Zn2SiTe4 (I-4) / HSE06 / calculated band gap 1.74 eV